Computed values

1. Cr1 Li1 Te2 in P-3m1: r²SCAN+rVV10 calculated density 5.65 g/cm^3, decomposition energy (negative if stable) -20 meV per atom, cohesive energy per atom 3.34 eV per atom
2. Hf2 Te6 Th1 in P-31m: r²SCAN+rVV10 volume per atom 34.0 Å^3/atom
3. As1 Fe2 O5 in C2/c: r²SCAN+U enthalpy of formation -1.56 eV per atom
4. F6 Ni1 Tc1 in I4/m: r²SCAN+U net magnetic moment μ 0.62 μ_B/atom
5. AlHTe in P213: DFT-r2SCAN volume per atom 24.0 Å^3/atom
6. Bi1 Lu1 O3 in Pnma: r²SCAN+rVV10 volume per atom 15.5 Å^3/atom
7. H3POF6 in R3: DFT-PBE net magnetic moment μ 0.00 μ_B/atom
8. Cu1 Dy1 Ge2 Pt1 in P4/nmm: DFT-PBE volume per atom 18.1 Å^3/atom